Calculated properties

polar o-HfO₂ with 6.25% of the cations replaced by Sn, zero pressure, single Hf₃₀Sn₂O₆₄ SQS realization, uniform (no nucleation or domain walls) switching through the tetragonal phase by HSE06 on r²SCAN+rVV10 geometries => computed band gap Eg (at the transition state) 5.8 eV